Calculated properties

Formula  Theory  Remark  Br-Si distance in the transition state (breaking bond) [Å]  Net Bader charge on the adsorbate in the transition state [e]  Zero-point correction to the forward barrier [eV]
bond cleavage in adsorbed SiHBr$_{2}$ yielding SiHBr* + Br* on the Mo/Si termination of tetragonal MoSi$_{2}$(110)  rev-vdW-DF2  the saddle has no imaginary mode on a rigid slab; the saddle is mainly another motion than the bond's breaking  3.86  -0.73  -0.02